RPBE//rev-vdW-DF2 run on surface reaction CH₃C(O)O_ads → CH₂C(O)O_ads + H_ads on single-crystal Rh(100) finished: activation barrier from the adsorbed reactant = 1.11 eV